DFT results

PBEsol predicts that Ca3CdO4 (space group Pmmm) has a formation enthalpy of -2.6 eV/atom.